Computed values

Calculations on BaCa$_2$NTe (P4/mmm, tetragonal) with PBEsol yield a bulk modulus of 47 GPa. Calculations on Al$_3$IrTe$_6$ (P-31c, trigonal) with r2SCAN+rVV10 yield a bulk modulus of 13 GPa. Calculations on In$_4$GeS$_8$ (F-43m, cubic) with r2SCAN yield a bulk modulus of 53 GPa. With r2SCAN, we obtain for ScCoP (Pnma) a bulk modulus of 155 GPa. Calculations on Cs$_2$SrI$_4$ (Pbam, orthorhombic) with r2SCAN yield a bulk modulus of 10 GPa. Calculations on (S12)(CO2) (R-3m) with r2SCAN+rVV10 yield a bulk modulus of 11 GPa. With r2SCAN, we obtain for Na2Ti6C3O6 (C2/m) a bulk modulus of 131 GPa. With r2SCAN, we obtain for CsLuO$_2$ (R-3m, rhombohedral) a bulk modulus of 92 GPa. Calculations on RuW$_2$Se$_4$ (P-1, triclinic) with r2SCAN+rVV10 yield a bulk modulus of 57 GPa. With r2SCAN, we obtain for MoSi2-type HfPd$_2$ a bulk modulus of 172 GPa. With r2SCAN+rVV10, we obtain for Ga$_3$Ge$_2$As$_3$ (I2$_1$3, cubic) a bulk modulus of 71 GPa. Calculations on CaTi2MoN4 (P63/mmc) with r2SCAN yield a bulk modulus of 246 GPa. Calculations on BeCo$_{35}$O$_{36}$ (Pm, monoclinic) with r2SCAN+U yield a bulk modulus of 145 GPa. Calculations on Li$_2$Mg$_3$Ni (P-3m1, trigonal) with r2SCAN yield a bulk modulus of 45 GPa. Calculations on MgHf$_{14}$N$_{14}$Cl$_{14}$ (R-3, rhombohedral) with r2SCAN yield a bulk modulus of 61 GPa. Calculations on Mo2TcGe3Si3 (Pnma) with r2SCAN yield a bulk modulus of 190 GPa. Calculations on FePtGa (P6$_3$/mmc, hexagonal) with r2SCAN yield a bulk modulus of 175 GPa. With r2SCAN, we obtain for AcTc$_2$Ge$_2$ (I4/mmm, tetragonal) a bulk modulus of 105 GPa. With r2SCAN, we obtain for Sc2ZrN3 (P-3m1) a bulk modulus of 229 GPa. With r2SCAN+U, we obtain for CsCu$_3$Co$_4$Mn$_2$O$_{12}$ (P-1, triclinic) a bulk modulus of 92 GPa. With r2SCAN, we obtain for Ti$_8$C$_3$N$_4$ (P4$_3$32, cubic) a bulk modulus of 238 GPa. With r2SCAN, we obtain for TaMo$_2$Te$_4$ (P-1, triclinic) a bulk modulus of 37 GPa. With r2SCAN, we obtain for KNi2P4 (I4/mmm) a bulk modulus of 101 GPa. With r2SCAN, we obtain for Li2SrGeO4 (I-42m) a bulk modulus of 91 GPa. Calculations on Nb3F7 (Cmce) with r2SCAN+rVV10 yield a bulk modulus of 45 GPa. With r2SCAN, we obtain for Sr4YO4N (I4/m) a bulk modulus of 100 GPa. Calculations on ErNiGe$_3$ (Cmmm, orthorhombic) with r2SCAN yield a bulk modulus of 110 GPa. With r2SCAN, we obtain for MnReO5 (P21/c) a bulk modulus of 92 GPa. Calculations on Na$_2$La$_4$Ge$_2$Te$_3$ (P-3m1, trigonal) with r2SCAN yield a bulk modulus of 45 GPa. Calculations on ordered Mn$_3$Fe$_2$Ge$_{2.5}$Si$_{0.5}$ (Amm2, orthorhombic) with r2SCAN yield a bulk modulus of 117 GPa. Calculations on FeAl10Mo9O30 (P1) with r2SCAN+U yield a bulk modulus of 132 GPa. With r2SCAN, we obtain for TiTa2W5Hg (P4/nmm) a bulk modulus of 200 GPa.